Calculations on the band of the Ir-C stretch of CH2 bonded to C and Ir (one mode per cell) at the reacting site before the step ZnEt* → Zn* + Et* (earlier: ZnEt2 dissociates at its bond to Et) on clean Ir(111) (1.0 nm² cell) with r2SCAN+rVV10 (remark: noisy force constants) yield an axial component of the bond's Cartesian interatomic force constant of 6.4 eV/Å².